At the r²SCAN level, the TlErSe2(11-20) surface (R-3m, no. 166) (4.1 Å film) shows a VBM depth below vacuum of 5.69 eV.

At the r2SCAN+D3(BJ)-ATM level, the GaYF6(0 0 1) surface (Fm-3m, no. 225) (4.1 Å film) shows a VBM depth below vacuum of 8.52 eV.

According to HISS, the (100) surface of BaSrCa2Sb2O (I4mm) (9.6 Å film) has a VBM depth below vacuum of 2.80 eV.

According to r²SCAN, the ZnLiNaSe2(1 1 0) surface (C2/m, no. 12) (7.6 Å film) has a VBM depth below vacuum of 5.49 eV.

According to rVV10, a two-dimensional (2D) nanosheet of TiHfS2Se2 (Pm, no. 6) (1 layer) has a VBM depth below vacuum of 5.65 eV.

At the r²SCAN level, the Au2TlRbI4(0 1 0) surface (I222, no. 23) (12.8 Å film) shows a VBM depth below vacuum of 6.07 eV.

At the r²SCAN level, a neutral V(S) center (next to 2 Mo and 1 W) in a sheet of MoWS2Te2 (36-atom cell) (remark: doubtful) shows a VBM depth below vacuum of 4.24 eV.

According to r²SCAN, the AlGa2InP4(11-20) surface (P3m1, no. 156) (9.8 Å film) has a VBM depth below vacuum of 5.67 eV.

According to HSE12, the Na2KP(1 0 0) surface (Pmmn, no. 59) (4.9 Å film) has a VBM depth below vacuum of 2.83 eV.

At the MS1 level, the AlGa2In2N5(1 0 0) surface (C2, no. 5) (3.7 Å film) shows a VBM depth below vacuum of 5.21 eV.

At the GGA-PBEsol level, the HgK2Cl4(0 1 0) surface (C2/m, no. 12) (8.3 Å film) shows a VBM depth below vacuum of 6.38 eV.

At the r2SCAN+D3(BJ) level, a two-dimensional (2D) nanosheet of CdSrAsI (R-3m, no. 166) (2 layers) shows a VBM depth below vacuum of 5.75 eV.